Sc3Sb (Pm-3n) was studied in PET-MAD-S 1.6 (machine-learned potential), where its enthalpy of formation equals -0.5 eV atom⁻¹.